Calculated properties

rupture of the Si–N linkage upon OH⁻ attack on Si(OH)3–NH2 (a molecular model of silicon nitride) in aqueous media, extra explicit waters: 6, etchant: 1 M, mechanism: associative by LC-ωPBE-D3(BJ)/SMD//B3LYP-D4 (remark: this method missed its lab check; the change with temperature is unreliable; ωB97M-V's Si-N barriers are far below those from measured etch rates) => log10 of the per-bond transition state theory rate in s⁻¹ at 80 °C in 1 M etchant 5.9
aqueous-phase scission of the aluminum–nitrogen bond in AlF2(H2O)-NHAl(OH)2(H2O) (a molecular model for AlN) by HCl, 3 additional explicit water molecules, 1 M preassociated etchant, incoming ligand binds to the metal first by r²SCAN-D4/SMD//B3LYP-D4 (remark: this method missed its lab check; the change with temperature is unreliable; the metal has fewer neighbors than in many solids, so may react far more easily than its film; the metal may hold too few waters; ωB97M-V's barriers on metals are below measured ones; forms with a further bridge, which can be much lower, were left out) => common logarithm of the transition-state theory (TST) rate per bond per second with 1 molar pre-associated etchant at 80 °C 2.6
cleavage of the Si-H bond of Si(CH3)3-H (a cluster model of hydrogen-rich SiC or SiCO) by OH⁻ in aqueous solution, extra explicit waters: 3, etchant: 1 M, mechanism: associative by DLPNO-CCSD(T)/CBS//B3LYP-D4 plus ωB97M-V/SMD solvation (remark: this method missed its lab check; the change with temperature is unreliable) => log10 of the per-bond transition state theory rate in s⁻¹ at 80 °C in 1 M etchant -1.1
aqueous-phase Ge–H bond breaking by the NH2O⁻ ion in Ge(GeH3)3-H (a molecular model of germanium), 1 M etchant, +3 explicit H2O, direct reaction, no adduct formed by LC-ωPBE-D3(BJ)/SMD//B3LYP-D4 (remark: this method missed its lab check; the change with temperature is unreliable; ωB97M-V's barriers for Ge and SiGe are far above those from measured etch rates) => log10 of the per-bond transition state theory rate in s⁻¹ at 80 °C in 1 M etchant -7.1
aqueous reaction in which H2SO5 oxidizes the germanium cluster model GeH2(GeH3)-H at its Ge–H bond, 3 additional explicit water molecules, 1 M preassociated etchant, single-step oxidation by PBE0-D3(BJ)/SMD//B3LYP-D4 (remark: this method missed its lab check; the change with temperature is unreliable; B3LYP-D4 and ωB97M-V disagree, so the saddle may be misplaced; ωB97M-V's barriers for Ge and SiGe are far above those from measured etch rates) => common logarithm of the transition-state theory (TST) rate per bond per second with 1 molar pre-associated etchant at 80 °C -1.8, common logarithm of the transition-state theory (TST) rate per bond per second with 1 molar pre-associated etchant at 130 °C -1.0
MoO2(OH)–OMoO2OH + H2O (aqueous Mo–O cleavage, MoO3 cluster model), extra explicit H2O: 4, medium: pure water, reaction: hydrolysis by r²SCAN-D4/SMD//B3LYP-D4 (remark: this method missed its lab check; the change with temperature is unreliable; the metal has fewer neighbors than in many solids, so may react far more easily than its film; the metal may hold too few waters; ωB97M-V's barriers on metals are below measured ones; forms with a further bridge, which can be much lower, were left out) => log₁₀(k_TST/s⁻¹) per bond (pure H₂O, 80 °C) 10.3, log₁₀(k_TST/s⁻¹) per bond (pure H₂O, 160 °C) 9.2
cleavage of the Si–N bond of the silicon nitride cluster model Si(OH)3-NHSiH3 by H3PO4 in aqueous solution, extra explicit waters: 4, etchant: 1 M, mechanism: associative by r²SCAN-D4/SMD//B3LYP-D4 (remark: this method missed its lab check; the change with temperature is unreliable; ωB97M-V's Si-N barriers are far below those from measured etch rates) => log10 of the per-bond transition state theory rate in s⁻¹ at 80 °C in 1 M etchant 5.9, log10 of the per-bond transition state theory rate in s⁻¹ at 160 °C in 1 M etchant 5.3
aqueous oxidation of the Si-Sb bond of Si(OH)3-SbH2 (a cluster model of antimony-doped silicon) by HO2⁻, microsolvated by 3 additional H2O, c(etchant) = 1 mol/L, oxidation in multiple steps by r²SCAN-D4/SMD//B3LYP-D4 (remark: this method missed its lab check; the change with temperature is unreliable) => log10 of the per-bond transition state theory rate in s⁻¹ at 80 °C in 1 M etchant 6.9